Calculated properties

K2AuSbCl6 (Fm-3m) by RPBE → theoretical band gap 0.50 eV